Calculated properties

At the HSE06-D3(BJ)//r2SCAN+rVV10 with a CCSD(T) cluster correction level, the etch step (*O)3Si(CF3) + H2O(g) → (*O)2Si(CF3)(OH) + *OH (H2O breaking the Si-O back bond) on SiO2(101) surface in the α-cristobalite phase with a silanol number of 4.9 OH/nm² (single silanols) (in-plane cell area of 1.63 nm²) (remark: r2SCAN+rVV10 missed its lab check on barriers; a higher saddle may lie on the way) shows an activation barrier (from the adsorbed state) of 1.66 eV, a transition-state energy (relative to the separated reactants) of 1.14 eV and a reverse barrier of 1.04 eV.

At the rev-vdW-DF2//r2SCAN+rVV10 level, the reaction Ru(dmbd)(CO)3 → Ru(dmbd)(CO)2* + CO (neutral ligand's displacement; dmbd = 2,3-dimethylbutadiene) on β-Si3N4 (0001) surface with NH2 and NH densities of 6.0 and 6.0 nm⁻², respectively (surface supercell of 1.50 nm²) (remark: not checked against measurements) shows an activation barrier (from the adsorbed state) of 1.58 eV, a transition-state energy (relative to the separated reactants) of 1.10 eV, a reverse barrier (from an intermediate) of 0.92 eV and an overall barrier (largest rise from any state to a later one, desorption included) of 1.58 eV.

According to HSE06-D3(BJ)//r2SCAN+rVV10, the reaction Si-H* + SiH3Cl → Si-Cl* + SiH4 on Si(110), with one H on each top Si atom (1.25 nm² cell) (remark: r2SCAN+rVV10 missed its lab check on barriers) has an activation barrier (from the adsorbed state) of 1.84 eV and a transition-state energy (relative to the separated reactants) of 1.55 eV.

According to r2SCAN+rVV10, the reaction Ru(tmm)(CO)3 → C7H5O3Ru* + H* (by C-H scission, and then H2O leaves to the gas, taking the surface's OH with it; Ru(tmm)(CO)3 = tricarbonyl(trimethylenemethane)ruthenium) on wz-CoO(0001) with 5.7 bridging OH nm⁻², as a model of the native oxide on cobalt (supercell area of 1.40 nm²) (remark: this method missed its lab check on barriers; a lower path may exist) has an activation barrier (from the adsorbed state) of 0.91 eV and a transition-state energy (relative to the separated reactants) of 0.23 eV.